Simulation summary

L21 InMnPd2 was studied in SevenNet-0 (machine-learned potential), where its average volume per atom equals 17 Å^3/atom.
Within PBEsol, a Fe-on-Co substitution (FeCo) (site 1 of 5) in hexagonal Co4Rh (space group P-6m2) (4.17% Fe-doped) is found to have a unit-cell parameter a of 2.538 Å, a unit-cell parameter c of 20.16 Å, a ⟨d_NN⟩ (dopant site, 12-fold coordination) of 2.496 Å and a relative change in mean atomic volume of 0.176 %.
Within vdW-DF-C09, the tetragonal IrNb3Pt2(110) surface (space group P4/mmm) (film 4.0 angstroms in thickness) is found to have a density of states within about 0.2 eV of the Fermi energy of 1.166 states/eV per atom.
orthorhombic As4GeIn15N12 (space group Fmm2) was studied in LDA, where its density of states within about 0.4 eV of the Fermi energy equals 0.093 states/eV per atom.
the tetragonal Au4Pt5(100) surface (space group I4/mmm) (film 8.5 angstroms in thickness) was studied in r²SCAN, where its work function Φ equals 5.2 eV.
The (010) surface of MnFe2Co3 (space group Cmmm) (8.0 Å film) was studied in LDA, where its net magnetization equals 2.1 Bohr magnetons per atom.
tetragonal NbNiSi2 (space group P4/nmm) was studied in PBEsol, where its unit-cell parameter a equals 3.548 Å and its unit-cell parameter c equals 8.598 Å.
Within HSE06, tetragonal CoMnV6 (space group P4/mmm) is found to have a density of states within about 0.4 eV of the Fermi energy of 0.628 states/eV per atom.